{"compound": "TaMoS2Te2", "space_group": "P-6m2", "system": "Se substituting for S, 1 in 8", "method": "PBE+D3(BJ)", "electronic DOS in a window of about ±0.4 eV centered on the Fermi energy [states/eV per atom]": 0.467}
{"compound": "W3Mo5", "space_group": "Pmmm", "system": "Nb substituting for W (next to 6 Mo and 2 W), 16.7% Nb", "method": "optB88-vdW", "electronic DOS in a window of about ±0.4 eV centered on the Fermi energy [states/eV per atom]": 0.552}
{"compound": "beta-cristobalite silicon dioxide", "space_group": "I-42d", "system": "fluorine incorporated on the oxygen sublattice (F(O)), substitution level 1/16", "method": "LAK", "theoretical widest gap in the density of states around EF [eV]": 4.654, "theoretical HOMO-LUMO gap [eV]": 0.583, "measured": "undoped SiO2 (α-quartz, P3121): band gap 8.9 eV"}
{"compound": "(11-20) rhombohedral CaPbS2 surface", "space_group": "R-3m", "system": "d_slab = 6.1 Å", "method": "PBEsol", "average nearest-neighbor distance ⟨dNN⟩ [Å]": 2.788, "film thickness (nucleus to nucleus) [Å]": 3.957, "min. internuclear distance [Å]": 2.758}
{"compound": "Co2Ni2AsP3", "space_group": "Pmm2", "method": "LDA", "theoretical bandgap energy [eV]": 0.0}
{"compound": "trigonal ZrSSe", "space_group": "P-3m1", "system": "2D form, 4-layer", "method": "rev-vdW-DF2", "CBM depth below vacuum [eV]": 5.5}
{"compound": "(11-20) h-tungstic oxide surface", "space_group": "P6/mmm", "system": "d_slab = 12.3 Å", "method": "PBEsol", "theoretical direct gap Eg,dir [eV]": 0.669, "measured": "bulk WO3 (P21/c): smallest direct gap 3.5 eV (direct optical gap, photoelectrochemical)"}
{"compound": "tetragonal InAl2Sb3", "space_group": "I-4m2", "system": "neutral interstitial hydrogen (H(i)), 30-atom supercell, referenced to the pure elements", "method": "PET-OMat-S (machine-learned potential)", "E_form [eV]": 1.0}
{"compound": "Fe2CoPd", "space_group": "P4/mmm", "system": "(110) surface, 3.9 Å film", "method": "SevenNet-l3i5 (machine-learned potential)", "γ_surf [J m-2]": 1.8}
{"compound": "monoclinic ordered HfS0.5Se0.5Te", "space_group": "Cm", "system": "2D form, 2-layer", "method": "r²SCAN+rVV10", "remark": "doubtful", "electronic DOS in a window of about ±0.2 eV centered on the Fermi energy [states/eV per atom]": 0.115}
{"compound": "(11-20) wurtzite Si0.5Ge0.5 surface", "space_group": "P63mc", "system": "H-terminated 5.9 Å slab", "method": "r2SCAN", "surface formation energy with respect to the bulk and H2 molecules [J m-2]": 0.237}
{"compound": "orthorhombic ordered Ta0.75Nb0.25S2", "space_group": "Pmm2", "method": "PBE+D3(BJ)", "length of lattice vector a [Å]": 3.297, "cell length b [Å]": 11.64, "cell length c [Å]": 5.720}